DFT results

## orthorhombic Al3Zn3Ta2 [Pmmm], Al_Ta× center, 32-atom cell
PBEsol results
electronic density of states near the Fermi level (within about 0.4 eV): 0.318 states/eV per atom

## tetragonal GaZn2AuBa [I4mm], Ga_i× center, 25-atom cell
HSE06 results
electronic density of states near the Fermi level (within about 0.4 eV): 0.347 states/eV per atom

## orthorhombic Ag2GeSbS4 [Pmn21], Se_S center (site 2 of 3), 1 in 16
r2SCAN+SOC results
remark: doubtful: the cells may differ in a second way, such as a distortion that only some of them made, so their differences needn't come from the stated change
electronic density of states near the Fermi level (within about 0.4 eV): 0.123 states/eV per atom

## tetragonal Nb4MnTi15Hf4N24 [I4mm]
r2SCAN results
remark: doubtful
electronic density of states near the Fermi level (within about 0.4 eV): 0.402 states/eV per atom

## trigonal NiPtCo2Fe2 [P3m1]
HSE06 results
electronic density of states near the Fermi level (within about 0.4 eV): 0.384 states/eV per atom
spin polarisation of the electronic states near the Fermi level: -40.28 %
largest local magnetic moment (spin contribution): 3.382 Bohr magnetons

## hexagonal Ga2Ag3Ca [P6/mmm], Si_Ga center, 1 in 12
HSE06 results
electronic density of states near the Fermi level (within about 0.4 eV): 0.333 states/eV per atom

## hexagonal MoNbS2Se2 [P-6m2], W_Mo center, 1 in 4
r2SCAN+D3(BJ) results
remark: doubtful: the cells may differ in a second way, such as a distortion that only some of them made, so their differences needn't come from the stated change
electronic density of states near the Fermi level (within about 0.4 eV): 0.432 states/eV per atom

## rhombohedral AgBa6N [R-3], C_i× center, 32-atom cell
PBEsol results
electronic density of states near the Fermi level (within about 0.4 eV): 1.129 states/eV per atom

## tetragonal ordered ScBiTe0.25Se0.75 [I4mm]
HSE06 results
electronic density of states near the Fermi level (within about 0.4 eV): 0.223 states/eV per atom

## tetragonal Rh4MnLa2Ge3 [P-4m2], V_Rh× center (site 2 of 3), 30-atom cell
HSE06 results
remark: not the ground state
electronic density of states near the Fermi level (within about 0.4 eV): 0.446 states/eV per atom
spin polarisation of the electronic states near the Fermi level: -1.91 %
total magnetic moment per cell: 12.9 Bohr magnetons
largest local magnetic moment (spin contribution): 4.291 Bohr magnetons

## tetragonal Sn9Y2Sr [P4/mmm], V_Sn× center (site 3 of 4), 24-atom cell
LDA results
electronic density of states near the Fermi level (within about 0.4 eV): 0.503 states/eV per atom

## trigonal Zn8Sc3Y [P3m1], Y_Zn× center (site 4 of 4), 36-atom cell
r2SCAN+SOC results
electronic density of states near the Fermi level (within about 0.4 eV): 0.719 states/eV per atom